{"formula": "ordered Hf₀.₅Zr₀.₅O₂", "sg": "Pc", "case": "Sb_Hf center, chemically ordered alloy, most stable configuration at every charge state", "xc": "DFT (r2SCAN)", "remark": "not checked against measurements", "transition level above valence band (+1/-1) [eV]": 2.50, "pressure coefficient of the transition level's height above the valence band (+1/-1) [meV/GPa]": 27, "pressure coefficient of the transition level's depth below the conduction band (+1/-1) [meV/GPa]": -14}
{"formula": "gas-phase dissociation 4-MeC6H4NH2 → C7H7 (SMILES Cc1cc[c]cc1) + NH2", "case": "parent molecule: 4-methylaniline", "xc": "PBE0-D3(BJ)//ωB97X-D3(BJ)", "remark": "not checked against measurements", "bond dissociation energy at 0 K [eV]": 4.42}